We ran OFR2 on V₂KCsN₄ in I-4m2, #119 and found that its ΔH_mix relative to CsVN₂ (Fd-3m) and KVN₂ (Fd-3m) is -3.419 meV atom⁻¹.